Computed values

Ag6TiCl12 in R-3 by r2SCAN+rVV10 => average Ag Bader charge 0.73 e, average Ti Bader charge 2.08 e, average Cl Bader charge -0.54 e
KTlCdGeTe4 in I222 by r2SCAN+rVV10 => average K Bader charge 0.79 e, average Tl Bader charge 0.46 e, average Cd Bader charge 0.60 e, average Ge Bader charge 0.45 e, average Te Bader charge -0.57 e
Ag2AuAsTe4 in P2/m by r2SCAN+rVV10 => average Ag Bader charge 0.16 e, average Au Bader charge -0.23 e, average As Bader charge 0.20 e, average Te Bader charge -0.07 e
Y₁₁Ta₅O₂₈ in C2/m, #12 by r2SCAN => average Y Bader charge 2.26 e, average Ta Bader charge 2.86 e, average O Bader charge -1.40 e
Mg₄Ag₃ in R-3, #148 by r2SCAN => average Mg Bader charge 1.48 e, average Ag Bader charge -1.97 e
La₂Fe₂Ge₂N in C2/m, #12 by r2SCAN => average La Bader charge 1.55 e, average Fe Bader charge 0.37 e, average Ge Bader charge -1.13 e, average N Bader charge -1.59 e
KCd2P3O10 in P21/m by r2SCAN => average K Bader charge 0.90 e, average Cd Bader charge 1.46 e, average P Bader charge 3.87 e, average O Bader charge -1.54 e
Pr3Au6Sn5 in Pmmn by r2SCAN => average Pr Bader charge 1.58 e, average Au Bader charge -0.92 e, average Sn Bader charge 0.15 e